anti-NiAs-type niobium nitride, initially NiAs-type / DFT (PBE) / formation energy from the elements: -1.0 eV/atom [measured: NbN (phase not stated): formation enthalpy = -59 kcal/mol (298 K)]
InB₇N₈ (Imm2) / DFT (LDA) (remark: doubtful: it includes the strain energy of another functional's geometry) / formation energy from the elements: -0.7 eV/atom
SiGe₅Sb₈ (Pm) / rSCAN (remark: doubtful: it includes the strain energy of another functional's geometry) / formation energy from the elements: 0.3 eV/atom
tungsten tantalum sulfide WTaS₄, 2D sheet / PET-OMat-S (machine-learned potential) / formation energy from the elements: -0.9 eV/atom